Computed values

Zn2Hg2S2TeSe (Pm) | Stillinger-Weber (force field) | cell volume per atom 25.3 Å^3/atom
Sn2Ge3Si7 (Cm, monoclinic) | PBE | E_f 0.09 eV atom⁻¹
ordered MgSe0.4Te0.6 (C2/m, monoclinic), Mn-on-Mg substitution (Mn_{Mg}) (site 3 of 3), sublattice concentration 1/15 | WC | total spin magnetic moment of the cell 5 μB | maximum local spin moment 4.554 μB
alpha-mercuric iodide, two-dimensional structure, N = 3 layers | PBE+D3(BJ) | electron affinity (EA) 4.62 eV
β-silicon nitride, neutral Li interstitial (Li_{i}), 28-site supercell | r2SCAN | calculated largest spacing between adjacent energy levels near the Fermi level 5.042 eV | calculated E_gap (HOMO-LUMO) 0.000 eV; vs measured: undoped Si3N4 (amorphous): band gap 5.0 eV (stoichiometric)
lithium hexafluoroaurate (R-3, rhombohedral), Cd-on-Au substitution (Cd_{Au}), sublattice concentration 1/4 | r2SCAN | calculated E_gap (HOMO-LUMO) 0.000 eV
intermetallic AgSn2 (Fm-3m, cubic), (111)-oriented surface, 11.8 Å thin film | PBE | mean nearest-neighbor separation 2.902 angstrom | slab thickness between the outermost nuclei 9.551 angstrom | shortest nearest-neighbor distance 2.886 angstrom
BiSbTe3 (R3m, rhombohedral), two-dimensional structure, 1 monolayer | r2SCAN (remark: doubtful: it includes the strain energy of another functional's geometry) | E_f -0.18 eV atom⁻¹
ordered Ga0.6Al0.4As0.2Sb0.8 (Imm2, orthorhombic), Se-on-Sb substitution (Se_{Sb}) (site 2 of 4), 25% Se doping | PBEsol | a 4.369 angstrom | lattice constant b 4.283 angstrom | length of lattice vector c 28.60 angstrom | ⟨dNN⟩ (dopant site, 4-fold coordination) 2.527 angstrom | lattice volume change on a per-atom basis -3.263 %
Ba2Ni5Ge4 (barium nickel germanide) (C2/m, monoclinic), (100)-oriented surface, 16.2 Å thin film | WC | vacuum work function 2.49 eV
lanthanum yttrium oxide (P3m1, trigonal), (11-20)-oriented surface, 7.6 Å thin film | PBEsol | valence band maximum below the vacuum level 4.22 eV
Co3Ni3P2As4 (Cm, monoclinic) | PBEsol | DOS within ~0.4 eV of EF 0.462 states/eV per atom
ZnGeCSe (R3m, rhombohedral) | PET-OMAD-S (machine-learned potential) | E_f 0.19 eV atom⁻¹
rutile-type silica, (110)-oriented surface, 15.0 Å thin film | PBE | electron affinity (EA) 4.16 eV; vs measured: SiO2 (phase not stated): electron affinity 0.9 eV
HfZr2N3 (P2/m) | LDA | DOS within ~0.4 eV of EF 0.319 states/eV per atom
monoclinic ZrO2 (P21/c), (001) surface, 10.6 Å film | r2SCAN (remark: doubtful: the cells may differ in a second way, such as a distortion that only some of them made, so their differences needn't come from the stated change) | valence band maximum below the vacuum level 7.42 eV